crystal & case & functional & remark & result \\
\hline
*AlH(CH$_3$)$_2$Cl → *AlH(CH$_3$)Cl + *CH$_3$ on the Al-terminated (100) facet of NiAl & - & harmonic transition-state theory on RPBE//rev-vdW-DF2 & the path may not begin at the reactant's pose; no saddle, as the path falls straight to the products & lg(k$_{rev}$/s⁻¹) at 300 °C, site-normalised, unit coverages 6.0 \\
BHBr$_2$(ads) → BBr$_2$(ads) + H(ads) on the Mo(111) surface & - & harmonic transition-state theory on r2SCAN+rVV10//rev-vdW-DF2 & the same calculation in rev-vdW-DF2 missed its lab check on barriers; only an estimate, as no saddle converged; further bonds break past the saddle & lg(k$_{rev}$/s⁻¹) at 300 °C, site-normalised, unit coverages 10.2 \\
H stripping from SiH$_3$OC(CH$_3$)(CHC(CH$_3$)(O))* to SiH$_2$OC(CH$_3$)(CHC(CH$_3$)(O))* + H* on NiSi(010) with Ni/Si termination (axes b < a < c) & - & harmonic transition-state theory on RPBE//rev-vdW-DF2 & the barrier may be too low, as DFT didn't follow the whole path & lg(k$_{rev}$/s⁻¹) at 300 °C, site-normalised, unit coverages 5.9; log10 of the probability of reaction per surface impingement from the gas at 300 °C -0.4 \\
CH$_3$OH* → CH$_3$O* + H* on Ir(211) already carrying 12.8 × 10¹⁴ F adatoms/cm² & A = 1.09 nm² & harmonic transition-state theory on rev-vdW-DF2 & this method missed its lab check on clean surfaces' barriers; the layer rearranges into a higher form than its reference, and a lower one may exist; the barrier may be far too high, as the path may not begin at the reactant's lowest pose & lg(k$_{rev}$/s⁻¹) at 300 °C, site-normalised, unit coverages 7.7 \\
the reaction HCOOH* → HCO* + OH* on Ru(0001) precovered with 5.9 CH3 per nm² & 1.02 nm² cell & harmonic transition-state theory on rev-vdW-DF2 & this method missed its lab check on clean surfaces' barriers; an adsorbed state may be short-lived & lg(k$_{rev}$/s⁻¹) at 300 °C, site-normalised, unit coverages 6.2 \\
the reaction Si3H8* → SiH3SiH2SiH2* + H* on Si-terminated Mo3Si(110) precovered with 14.8 F per nm² & 1.35 nm² cell & harmonic transition-state theory on rev-vdW-DF2 & this method missed its lab check on clean surfaces' barriers; the surface itself rearranges; the layer rearranges into a lower form than its reference; the layer has a lower arrangement that the search missed; counts from the reactant's rearranged layer; the top may be too high, as its layer is in a higher form than the reactant's; may include a further rebuilding of the surface & lg(k$_{rev}$/s⁻¹) at 300 °C, site-normalised, unit coverages 4.8 \\
elementary step HI* → H* + I* on F/Rh(111) (F precoverage 11.9 nm⁻²) & A = 1.01 nm² & harmonic transition-state theory on rev-vdW-DF2 & this method missed its lab check on clean surfaces' barriers; no saddle, as the path falls straight to the products & lg(k$_{rev}$/s⁻¹) at 300 °C, site-normalised, unit coverages 7.5 \\
elementary step *Si$_3$H$_8$ → *SiH$_3$SiH$_2$SiH$_2$ + *H on Si-terminated C54-TiSi$_2$(111) in the presence of 4.4 preadsorbed CH$_3$CH(CH$_3$)O per nm² & A = 1.36 nm² & harmonic transition-state theory on RPBE//rev-vdW-DF2 & the surface itself rearranges; the layer rearranges into a higher form than its reference, and a lower one may exist; the layer has a lower arrangement that the search missed; the saddle has no imaginary mode on a rigid slab; counts from the reactant's rearranged layer; the top may be too high, as its layer is in a higher form than the reactant's; the search may have missed a lower arrangement of the layer; the barrier may be too low, as DFT didn't follow the whole path & lg(k$_{rev}$/s⁻¹) at 300 °C, site-normalised, unit coverages -3.0 \\